First-principles data

We ran r2SCAN on CsBaBi2Ta3O12 (R-3m) and found that its enthalpy of formation is -2.60 eV atom⁻¹.